Simulation summary

Crystal  Space group  Method  E<sub>f</sub> [eV/atom]  lab value
rock-salt magnesia  -  r2SCAN+rVV10  -3.03  formation enthalpy = -601.6 kJ/mol (298 K, microcrystal)
Hf<sub>2</sub>Nb<sub>3</sub>  Fmmm  PET-MAD-S 1.6 (machine-learned potential)  0.10  -